Simulation summary

r²SCAN run on Mg3Ag2Sn (P4/mmm) finished: formation energy from the elements = -0.15 eV/atom
r2SCAN+rVV10 run on Ho(NO3)3 (P21/c) finished: formation energy from the elements = -1.10 eV/atom
r²SCAN run on CaPd2Al4 (P42/mnm) finished: formation energy from the elements = -0.68 eV/atom
r²SCAN run on GdHoCu2O4 (P-3m1) finished: formation energy from the elements = -2.56 eV/atom
r2SCAN+rVV10 run on C12H8Cl2FeO4S8 (P-1) finished: formation energy from the elements = -0.25 eV/atom
r²SCAN run on La3Rh2Ge7 (Cmmm) finished: formation energy from the elements = -0.78 eV/atom
r2SCAN+U run on FeIn2SbO7 (Imma) finished: formation energy from the elements = -1.74 eV/atom
r²SCAN run on SrAg5Se4 (Immm) finished: formation energy from the elements = -0.51 eV/atom
r²SCAN run on Gd2WO6 (P2/c) finished: formation energy from the elements = -3.25 eV/atom; vs experiment: Gd2WO6 (C2/c): formation enthalpy -2824 kJ/mol
r²SCAN run on SrAu2 (P6/mmm) finished: formation energy from the elements = -0.79 eV/atom
r²SCAN run on YIrGa2 (Cmcm) finished: formation energy from the elements = -0.83 eV/atom
r²SCAN run on TaB (Cmcm) finished: formation energy from the elements = -0.89 eV/atom